1. Cu (Fm-3m), decohesion at a (111) layer of bismuth atoms substituting for copper, 9.04 Bi per nm² or 1 per 2 primitive cells of the plane, neutral cell, cut between atomic planes 2.06 Å apart, with Bi on the relaxed surface after cleaving: r2SCAN Bader charge of Bi 0.05 e, shortest Bi-Bi distance 2.527 Å, height of Bi above the outermost host atom 1.42 Å
2. bismuth interstitial in amorphous Ti42Si8N50, relaxed from the largest voids, mean over sites: r2SCAN (remark: a learned potential made the glass) Bader charge of Bi (at the easiest hop's saddle) -0.27 e, Bader volume of Bi (at the easiest hop's saddle) 30.3 Å³, magnetic moment of Bi (at the easiest hop's saddle) 0 μB, distance from Bi to its nearest atom (at the easiest hop's saddle) 2.48 Å
3. C (Fd-3m), Bi_C at the (111) intrinsic stacking fault, charge 0, with its carrier, as in a heavily doped crystal: r2SCAN Bader charge of Bi (on the site nearest the fault plane) 1.54 e, distance from Bi to its nearest atom (on the site nearest the fault plane) 1.98 Å, Bader charge of Bi (far from the fault) 1.53 e, distance from Bi to its nearest atom (far from the fault) 1.96 Å, relaxation volume (far from the fault) 20.7 Å³